Task: estimate the r²SCAN on HSE06 geometries result for a Ca dopant on an Al site complexed with a vacant N site in AlN (charge +1, spin 1/2, about Cs symmetry, nucleus: N with 4 Al at 1.85 to 1.91 Å, 1.85 Å from the atom with the most spin, mean of 2 alike).
Answer: quadrupole coupling eQVzz/h of ¹⁴N 0.45 MHz and net spin on the atom (in its Voronoi cell) 0.037 electrons

Q: What does r²SCAN on HSE06 geometries give for a Si dopant on a B site complexed with H in an interstitial position in cubic BN (charge +1, spin 1/2, about C3v symmetry, nucleus: N with 4 B at 1.56 to 1.60 Å and 1 H at 1.79 Å, 1.79 Å from the atom with the most spin, mean of 3 alike) (remark: this charge is never the stable one)?
A: The quadrupole coupling eQVzz/h of ¹⁴N is -0.41 MHz and the net spin on the atom (in its Voronoi cell) is 0.056 electrons.

Q: What does r²SCAN on HSE06 geometries give for a Fe dopant on a Ga site complexed with a Ge dopant on a Ga site in GaN (charge 0, spin 2, about C1 symmetry, nucleus: N with 1 Ge at 1.83 Å, 2 Ga at 1.95 Å and 1 Fe at 2.10 Å, 2.1 Å from the atom with the most spin)?
A: The quadrupole coupling eQVzz/h of ¹⁴N is -1.71 MHz and the net spin on the atom (in its Voronoi cell) is 0.061 electrons.